First-principles data

| compound | case | theory | remark | result |
|---|---|---|---|---|
| fluorinated silica glass (SiOF) at 7 at.% F (simulated as Si36F8O68) | reaction Si-O + H2O → Si-OH + H-O of one molecule with one Si-O bond, at one 1.62 Å bond picked for a low transition state, with the attacked Si bonded to 1 F and 3 O, and the leaving O to 2 Si at an angle of 135° to the bond, in the product | r2SCAN+rVV10 | the glass is a bond-switching model | Bader charge on the attacked Si atom 3.27 e; Bader charge of the leaving oxygen -1.46 e; q_Bader(O of the molecule) -1.48 e; Bader charge q(H) of the transferred atom 0.66 e |
| amorphous carbon-doped silicon oxide (SiCOH) with a methyl/Si molar ratio of two thirds (represented by Si27C18O45H54) | reaction Si-CH3 + HBr → Si-Br + CH4 of one molecule with one Si-CH3 bond, at one 1.85 Å bond picked as typical, with the attacked Si bonded to 3 O and 1 C, and the leaving C to 3 H and 1 Si at angles of 108°, 112° and 113° to the bond, before the molecule comes | r2SCAN+rVV10 | the glass is a bond-switching model | Bader charge on the attacked Si atom 3.15 e; Bader charge of the leaving carbon -0.79 e |
| hydrogenated amorphous silicon carbonitride (a-SiCN:H, 39 at.% H, Si36N22C28H54 cell) | reaction Si-C + HF → Si-F + H-C of one molecule with one Si-C bond, at one 1.87 Å bond picked for a low transition state, with the attacked Si bonded to 4 C, and the leaving C to 1 H and 3 Si at angles of 85°, 104° and 123° to the bond, in the product | r2SCAN+rVV10 | the glass is a bond-switching model | Bader charge on the attacked Si atom 2.90 e; Bader charge of the leaving carbon -1.43 e; q_Bader(F of the molecule) -0.88 e; Bader charge q(H) of the transferred atom 0.05 e |
| amorphous Si40C44H60 (SiC:H, [H] = 42 at.%) | reaction Si-Si + HF → Si-F + H-Si of one molecule with one Si-Si bond, at one 2.4 Å bond picked as typical, with the attacked Si bonded to 1 H, 1 C and 2 Si, and the leaving Si to 3 C and 1 Si at angles of 89°, 111° and 119° to the bond, in the product | r2SCAN+rVV10 | the glass is a bond-switching model | Bader charge on the attacked Si atom 1.76 e; Bader charge of the leaving silicon 2.74 e; q_Bader(F of the molecule) -0.88 e; Bader charge q(H) of the transferred atom -0.69 e |